First-principles data

uncoated Cu2O(111) substrate, ordered monolayer of the amine C10H6F17N (R-NH2 → RNH2*, R = 1H,1H,2H,2H-perfluorodecyl), packing density 2.15 molecules/nm², 2 per supercell by r2SCAN+rVV10 on rev-vdW-DF2 geometries (remark: this kind of calculation missed its lab check; such changes were mostly too negative; a non-stoichiometric surface may be more stable; includes a rearrangement of the surface) -> coating-induced vacuum level shift without band bending -1.39 eV
otherwise H-covered Si(110), reaction Si3H8(g) → Si2H5* + SiH3* (dissociative adsorption) at two top atoms that face each other across a trough (bare Si and bare Si), 1.25 nm² cell by r2SCAN+rVV10 -> product Si-Si bond distance (shorter of the two bonds formed) 2.36 angstrom, newly formed Si–Si bond length in the product (longer of two) 2.36 angstrom
4H-SiC(0001) with a single hydrogen atom chemisorbed on each first-layer Si atom, etch step (*C)SiF3 + HF(g) + H2O(g) → *CH + H2O(g) + SiF4(g) (HF breaking the last Si-C back bond, with H2O as the proton's relay; once the site has reacted with 2 HF), periodic slab with a lateral area of 0.98 nm² by rev-vdW-DF2//r2SCAN+rVV10 (remark: not checked against measurements; may include the relief of strain in an etched pit; on the hexagonally stacked one of this polytype's two terraces) -> reaction energy from separated reactants to separated products -2.97 eV, ΔE_rxn from isolated reactants to adsorbed products (before desorption) -3.57 eV, E_des (both gaseous products together) 0.60 eV
amorphous Na2Si2O5 with one added Mo atom, charge state +3, E_F at midgap, averaged over the lowest-energy site of each cell by PBEsol on r2SCAN geometries (remark: not checked against measurements; a learned potential made the glass) -> solution energy referenced to bulk Mo 3.30 eV, solution energy referenced to the isolated Mo atom -3.82 eV
amorphous InGaO_x (In/Ga = 3/1), O atom (of a hydroxyl; neighbours In at 2.25 Å (which has 5 O), In at 2.28 Å (6 O), In at 2.36 Å (7 O); H at 1.013 Å; 1.01 Å from the defect) at interstitial H (charge -1; as a hydroxyl; nearest metals In at 2.5 Å, In at 2.5 Å, In at 2.6 Å, In at 2.8 Å and In at 3.2 Å) by HSE06 on r2SCAN geometries (remark: such values missed their lab check; a learned potential made the glass; metals trap two of the electrons, and in HSE06 such forms are almost never as stable as charge +1; includes a lasting rearrangement of the glass; the sign means little, as η is near 1) -> NQCC C_Q for ¹⁷O -3.61 MHz, η_Q 0.97
a-In–Ga–Zn–O with cation ratio In:Ga:Zn = 5:1:6, Zn atom (neighbours O at 1.95, 2.01, 2.08, 2.09 and 2.33 Å; nearest metal Zn at 2.83 Å; 3.82 Å from the defect) at interstitial H (charge +1; as a hydroxyl; nearest metals In at 2.6 Å, Zn at 2.7 Å, In at 2.8 Å, In at 2.8 Å and Ga at 2.9 Å) by LAK on r2SCAN geometries (remark: such values missed their lab check; a learned potential made the glass) -> electric quadrupole interaction constant C_Q(⁶⁷Zn) 31.3 MHz, η_Q 0.50
bare θ-TaN(0001), ending in Ta, C atom (in C2H6Si; bonded to 3 H and Si) of reacted SiMe3Cl (split into C2H6Si (on Ta), CH3 (on Ta) and Cl (on Ta)), at a coverage of 1.12/nm² by RPBE ΔSCF on r2SCAN+rVV10 geometries (remark: not checked against measurements; the surface is metastable, as it has a lower form; other products may be lower) -> BE(C 1s) + Φ(adsorbate-free surface) − BE(C 1s, C bonded to 3 H and Si in SiMe3Cl gas) -1.06 eV
Si-site vacancy close to the SiO2/Si0.75Ge0.25(001) interface with relaxed Si0.75Ge0.25, 1.2 Å into the Si0.75Ge0.25 from interface 1, at a site bonded to 1 Ge + 1 O + 2 Si by HSE06 (remark: one site in one model; one charge is only metastable; includes a wider rearrangement of the stack; the carrier is trapped on other atoms nearby; its rebonding leaves an atom further out short of a bond; this method missed its lab check) -> thermodynamic charge-state transition energy (+2/+1) from the valence band top of Si0.75Ge0.25 -1.35 eV, E_C − E_t (+2/+1, Si0.75Ge0.25) 2.35 eV, ε(+2/+1) − E_VBM, a-SiO2 2.81 eV, (+2/+1) charge transition level below the CBM of amorphous SiO2 4.66 eV